| Formula | Symmetry | System | Method | Remark | Result |
|---|---|---|---|---|---|
| α-Al2O3 | R-3c | Hf on Al's site | HSE06 | this method missed its lab check on levels | ZPL position for hole capture by a center of charge 0 6.76 eV; Franck–Condon shift for hole capture at charge 0 1.06 eV; mean energy of the phonons coupled to hole capture by a centre of charge 0 90 meV; lower limit of the Huang-Rhys parameter for hole capture at q = 0 11.8; ΔEb (classical, nonradiative hole capture, q = 0) 7.65 eV; PL band maximum ħω_max for radiative capture of a VBM hole in charge state 0 5.70 eV |
| adsorbed layer of oxygen atoms on the Si termination of hexagonal-phase MoSi2(10-11) | - | 1.07 nm² surface supercell | rev-vdW-DF2 | not checked against measurements; the surface itself rearranges; may be far too high, as forms that rebuild the surface were set aside | average formation energy per adsorbate with respect to O2 gas, 23.4 adsorbates/nm² -3.53 eV |
| HfCl4 adsorbed on fluorinated hexagonal La2O3(0001), with 15.0 F per nm² | - | 0.83 intact molecules per nm² | r2SCAN+rVV10 | one of several forms of this termination; the surface is metastable, as it has a lower form; a bond of the surface opens | shortest adsorbate–surface Cl–La distance 3.07 Å; shortest adsorbate–surface Hf–F distance 1.99 Å; largest Hf-Cl bond length change, adsorbed minus free molecule 0.229 Å |
| imidazole adsorbed on α-cristobalite SiO2(101) with 2.4 OSiMe3 and 2.4 OH per nm² | - | 0.61 intact molecules per nm² | HSE06-D3//r2SCAN+rVV10 | not checked against measurements; one of several forms of this termination | adsorption energy E_ads (negative = exothermic) -0.88 eV |
| (2×1) Si(100) with one chlorine atom chemisorbed on each atom of the surface dimers | - | etch step (*Si)2(*SiCl)SiCl + HCl(g) → (*Si)(*SiCl)SiCl2 + *SiH (HCl breaking the Si-Si back bond; biaxially strained by +2%), 1.23 nm² supercell | transition-state theory on RPBE//r2SCAN+rVV10 | r2SCAN+rVV10 missed its lab check on barriers | log10 reaction rate (s⁻¹ per free site, from gas, 1 Torr, 25 °C) -32.4; log10 reaction rate (s⁻¹ per free site, from gas, 1 Torr, 250 °C) -17.3; log10 reaction rate (s⁻¹ per free site, from gas, 1 Torr, 600 °C) -9.2 |
| gaseous TiCl4(CO) | - | name: carbonyltetrachlorotitanium | binary-encounter-Bethe (BEB) theory on Hartree-Fock orbitals with an ωB97M-V threshold | not checked against measurements; Hartree-Fock's electronic state may differ from DFT's | electron-impact ionization rate constant (Maxwellian EEDF, Te = 2 eV) 2e-16 m³/s; electron-impact ionization rate constant (Maxwellian EEDF, Te = 3 eV) 2.2e-15 m³/s; electron-impact ionization rate constant (Maxwellian EEDF, Te = 5 eV) 1.8e-14 m³/s; electron-impact ionization rate constant (Maxwellian EEDF, Te = 10 eV) 1.1e-13 m³/s |
| an isolated pair of neutral Cu and Se atoms | - | lowest electronic state found, head-on collision, by centre-of-mass energy | scalar-relativistic LDA | not checked against measurements | distance of closest approach at 1 eV 1.608 Å; distance of closest approach at 3 eV 1.545 Å; distance of closest approach at 10 eV 1.410 Å; distance of closest approach at 30 eV 1.225 Å; distance of closest approach at 100 eV 0.992 Å; distance of closest approach at 300 eV 0.792 Å |
| low-density a-InGaZnO4 (ρ = 5.24 g/cm³) | - | In atom (bonded to 6 O; 3.39 Å from the defect) at interstitial H (charge +1; as a hydroxyl; nearest metals Ga at 2.4 Å, Zn at 2.4 Å, In at 3.1 Å, Ga at 3.3 Å and Ga at 3.3 Å) | r2SCAN | such values missed their lab check, which had only other elements; a learned potential made the glass | ¹¹⁵In C_Q 185 MHz; quadrupole asymmetry parameter η 0.50 |